## tetragonal Al4NiRh3 (space group P4/mmm)
HSE06 results
elastic stiffness constant C33: 354.7 GPa
elastic stiffness constant C44: 124.1 GPa
polycrystalline Poisson's ratio ν (Hill average): 0.270
polycrystalline longitudinal sound velocity: 6.774 km/s
speed of sound (shear waves, polycrystal): 3.801 km/s
Debye temperature derived from elastic moduli: 538.9 K

## CaBeAsH (space group P3m1)
HSE06 results
elastic stiffness constant C33: 105.1 GPa
elastic stiffness constant C44: 52.57 GPa
polycrystalline Poisson's ratio ν (Hill average): 0.179
polycrystalline longitudinal sound velocity: 6.283 km/s
speed of sound (shear waves, polycrystal): 3.930 km/s
Debye temperature derived from elastic moduli: 528.0 K

## tetragonal Cs2H4Mg (space group I4/mmm)
HSE06 results
elastic stiffness constant C33: 22.07 GPa
elastic stiffness constant C44: 7.18 GPa
polycrystalline Poisson's ratio ν (Hill average): 0.194
polycrystalline longitudinal sound velocity: 2.942 km/s
speed of sound (shear waves, polycrystal): 1.813 km/s
Debye temperature derived from elastic moduli: 220.2 K

## trigonal HfO6TaY (space group P-31c)
r2SCAN results
elastic stiffness constant C33: 175.8 GPa
elastic stiffness constant C44: 82.20 GPa
polycrystalline Poisson's ratio ν (Hill average): 0.292
polycrystalline longitudinal sound velocity: 5.934 km/s
speed of sound (shear waves, polycrystal): 3.216 km/s
Debye temperature derived from elastic moduli: 452.9 K

## tetragonal Ag2NiW3 (space group P4/mmm), constrained to the W3Ir2Ni lattice
r2SCAN results
elastic stiffness constant C33: 385.3 GPa
elastic stiffness constant C44: 170.1 GPa
polycrystalline Poisson's ratio ν (Hill average): 0.364
polycrystalline longitudinal sound velocity: 5.087 km/s
speed of sound (shear waves, polycrystal): 2.353 km/s
Debye temperature derived from elastic moduli: 324.9 K

## tetragonal Ag2BrI (space group P4/mmm)
PBEsol+D3 results
elastic stiffness constant C33: 118.7 GPa
elastic stiffness constant C44: 4.86 GPa
polycrystalline Poisson's ratio ν (Hill average): 0.403
polycrystalline longitudinal sound velocity: 3.350 km/s
speed of sound (shear waves, polycrystal): 1.350 km/s
Debye temperature derived from elastic moduli: 157.7 K

## tetragonal AuMgZr (space group P4/nmm)
PBEsol results
elastic stiffness constant C33: 77.12 GPa
elastic stiffness constant C44: 65.75 GPa
polycrystalline Poisson's ratio ν (Hill average): 0.271
polycrystalline longitudinal sound velocity: 3.843 km/s
speed of sound (shear waves, polycrystal): 2.155 km/s
Debye temperature derived from elastic moduli: 264.2 K

## trigonal IrLiSe2 (space group P-3m1), at a pressure of 4 GPa
r2SCAN results
elastic stiffness constant C33: 91.12 GPa
elastic stiffness constant C44: 45.37 GPa
polycrystalline Poisson's ratio ν (Hill average): 0.264
polycrystalline longitudinal sound velocity: 4.213 km/s
speed of sound (shear waves, polycrystal): 2.384 km/s
Debye temperature derived from elastic moduli: 305.9 K

## rhombohedral C4Hf5O (space group R-3m)
r2SCAN results
elastic stiffness constant C33: 429.1 GPa
elastic stiffness constant C44: 152.3 GPa
polycrystalline Poisson's ratio ν (Hill average): 0.214
polycrystalline longitudinal sound velocity: 5.945 km/s
speed of sound (shear waves, polycrystal): 3.587 km/s
Debye temperature derived from elastic moduli: 510.0 K

## rhombohedral CaCl6Hf (space group R-3)
PBEsol results
elastic stiffness constant C33: 35.29 GPa
elastic stiffness constant C44: 17.64 GPa
polycrystalline Poisson's ratio ν (Hill average): 0.202
polycrystalline longitudinal sound velocity: 3.022 km/s
speed of sound (shear waves, polycrystal): 1.847 km/s
Debye temperature derived from elastic moduli: 204.2 K

## tetragonal AlAuGeSe4 (space group I-4)
r2SCAN results
elastic stiffness constant C33: 61.50 GPa
elastic stiffness constant C44: 25.76 GPa
polycrystalline Poisson's ratio ν (Hill average): 0.283
polycrystalline longitudinal sound velocity: 3.422 km/s
speed of sound (shear waves, polycrystal): 1.881 km/s
Debye temperature derived from elastic moduli: 213.6 K

## tetragonal Ag2CdCu2InSc2 (space group P-4m2)
r2SCAN results
elastic stiffness constant C33: 118.4 GPa
elastic stiffness constant C44: 61.40 GPa
polycrystalline Poisson's ratio ν (Hill average): 0.343
polycrystalline longitudinal sound velocity: 4.321 km/s

## rhombohedral C6H18B3Cl6N3Pb3 (space group R3c)
r2SCAN+D3(BJ) results
elastic stiffness constant C33: 15.64 GPa
elastic stiffness constant C44: 4.51 GPa
polycrystalline Poisson's ratio ν (Hill average): 0.282

## tetragonal Co2MnNi (space group I-4m2)
PBEsol results
elastic stiffness constant C33: 384.6 GPa
elastic stiffness constant C44: 176.8 GPa
polycrystalline Poisson's ratio ν (Hill average): 0.269
polycrystalline longitudinal sound velocity: 6.716 km/s
speed of sound (shear waves, polycrystal): 3.775 km/s
Debye temperature derived from elastic moduli: 574.5 K

## trigonal Au6La2Tl (space group P-3m1)
HSE06 results
elastic stiffness constant C33: 129.2 GPa
elastic stiffness constant C44: 33.92 GPa
polycrystalline Poisson's ratio ν (Hill average): 0.402
polycrystalline longitudinal sound velocity: 2.860 km/s
speed of sound (shear waves, polycrystal): 1.159 km/s
Debye temperature derived from elastic moduli: 137.2 K

## rhombohedral InO6SbSc2 (space group R3), constrained to the Sc2BiSbO6 lattice
r2SCAN results
elastic stiffness constant C33: 79.16 GPa
elastic stiffness constant C44: 26.96 GPa
polycrystalline Poisson's ratio ν (Hill average): 0.139
polycrystalline longitudinal sound velocity: 4.293 km/s
speed of sound (shear waves, polycrystal): 2.779 km/s
Debye temperature derived from elastic moduli: 372.2 K

## trigonal Br6MgSn (space group P312)
PBEsol+D3(BJ) results
elastic stiffness constant C33: 63.07 GPa
elastic stiffness constant C44: 19.51 GPa
polycrystalline Poisson's ratio ν (Hill average): 0.293
polycrystalline longitudinal sound velocity: 3.594 km/s
speed of sound (shear waves, polycrystal): 1.944 km/s
Debye temperature derived from elastic moduli: 216.3 K

## tetragonal CaIn2Te4 (space group I422)
HSE06 results
elastic stiffness constant C33: 72.64 GPa
elastic stiffness constant C44: 14.52 GPa
polycrystalline Poisson's ratio ν (Hill average): 0.345

## rhombohedral BaClPSr (space group R3m)
PBEsol results
elastic stiffness constant C33: 42.32 GPa
elastic stiffness constant C44: 19.12 GPa
polycrystalline Poisson's ratio ν (Hill average): 0.261
polycrystalline longitudinal sound velocity: 3.839 km/s
speed of sound (shear waves, polycrystal): 2.185 km/s
Debye temperature derived from elastic moduli: 229.1 K

## rhombohedral Pt2Sn5 (space group R-3m)
PBEsol results
elastic stiffness constant C33: 126.8 GPa
elastic stiffness constant C44: 31.17 GPa
polycrystalline Poisson's ratio ν (Hill average): 0.350
polycrystalline longitudinal sound velocity: 3.619 km/s
speed of sound (shear waves, polycrystal): 1.736 km/s
Debye temperature derived from elastic moduli: 203.2 K

## trigonal Br6HfRu (space group P-31m)
r2SCAN+rVV10 results
elastic stiffness constant C33: 68.63 GPa
elastic stiffness constant C44: 6.63 GPa
polycrystalline Poisson's ratio ν (Hill average): 0.248

## rhombohedral Al3Ru3Ti2 (space group R-3m)
PBEsol results
elastic stiffness constant C33: 312.2 GPa
elastic stiffness constant C44: 69.04 GPa
polycrystalline Poisson's ratio ν (Hill average): 0.315
polycrystalline longitudinal sound velocity: 6.218 km/s
speed of sound (shear waves, polycrystal): 3.232 km/s
Debye temperature derived from elastic moduli: 441.6 K

## Ti3Mo5 (space group P4/mmm), on the lattice of Ti3Co5
PBEsol results
elastic stiffness constant C33: 735.6 GPa
elastic stiffness constant C44: 67.43 GPa
polycrystalline Poisson's ratio ν (Hill average): 0.392
polycrystalline longitudinal sound velocity: 7.563 km/s
speed of sound (shear waves, polycrystal): 3.185 km/s
Debye temperature derived from elastic moduli: 466.8 K

## trigonal Cd5MgSe4Te2 (space group P3m1)
PBEsol results
elastic stiffness constant C33: 73.63 GPa
elastic stiffness constant C44: 12.43 GPa
polycrystalline Poisson's ratio ν (Hill average): 0.362
polycrystalline longitudinal sound velocity: 3.502 km/s
speed of sound (shear waves, polycrystal): 1.629 km/s
Debye temperature derived from elastic moduli: 176.1 K

## tetragonal N4PScZn2 (space group I-4), constrained to the Zn2GaPN4 lattice
PBEsol results
elastic stiffness constant C33: 275.1 GPa
elastic stiffness constant C44: 81.59 GPa
polycrystalline Poisson's ratio ν (Hill average): 0.377
polycrystalline longitudinal sound velocity: 7.771 km/s
speed of sound (shear waves, polycrystal): 3.458 km/s
Debye temperature derived from elastic moduli: 529.5 K

## tetragonal Hg2Se4Si (space group I-42m), constrained to the Hg2SiS4 lattice
SG4 results
elastic stiffness constant C33: 56.27 GPa
elastic stiffness constant C44: 18.29 GPa
polycrystalline Poisson's ratio ν (Hill average): 0.393
polycrystalline longitudinal sound velocity: 3.027 km/s
speed of sound (shear waves, polycrystal): 1.269 km/s
Debye temperature derived from elastic moduli: 148.0 K

## Ti2TaNbNi2Si10 (space group I4/mmm)
PBEsol results
elastic stiffness constant C33: 254.1 GPa
elastic stiffness constant C44: 63.18 GPa
polycrystalline Poisson's ratio ν (Hill average): 0.362
polycrystalline longitudinal sound velocity: 5.903 km/s
speed of sound (shear waves, polycrystal): 2.745 km/s
Debye temperature derived from elastic moduli: 384.0 K

## tetragonal BaCu2F2S2Sr (space group P4mm)
PBEsol results
elastic stiffness constant C33: 103.1 GPa
elastic stiffness constant C44: 40.82 GPa
polycrystalline Poisson's ratio ν (Hill average): 0.293
polycrystalline longitudinal sound velocity: 4.666 km/s
speed of sound (shear waves, polycrystal): 2.522 km/s
Debye temperature derived from elastic moduli: 324.2 K

## hexagonal Al3CoGe2Sc3 (space group P-62m)
r2SCAN results
elastic stiffness constant C33: 211.1 GPa
elastic stiffness constant C44: 107.6 GPa
polycrystalline Poisson's ratio ν (Hill average): 0.186
polycrystalline longitudinal sound velocity: 6.995 km/s
speed of sound (shear waves, polycrystal): 4.346 km/s
Debye temperature derived from elastic moduli: 557.1 K

## TiCo2Al5 (space group I4/mmm)
PBEsol results
elastic stiffness constant C33: 212.2 GPa
elastic stiffness constant C44: 106.7 GPa
polycrystalline Poisson's ratio ν (Hill average): 0.215
polycrystalline longitudinal sound velocity: 7.551 km/s
speed of sound (shear waves, polycrystal): 4.550 km/s
Debye temperature derived from elastic moduli: 629.5 K

## tetragonal AgAuSc (space group P4/mmm)
PBEsol results
elastic stiffness constant C33: 220.2 GPa
elastic stiffness constant C44: 58.85 GPa
polycrystalline Poisson's ratio ν (Hill average): 0.337

## Ti2PtNiCu2Al2 (space group P-4m2)
HSE06 results
elastic stiffness constant C33: 206.1 GPa
elastic stiffness constant C44: 109.9 GPa
polycrystalline Poisson's ratio ν (Hill average): 0.334
polycrystalline longitudinal sound velocity: 5.588 km/s
speed of sound (shear waves, polycrystal): 2.792 km/s
Debye temperature derived from elastic moduli: 390.4 K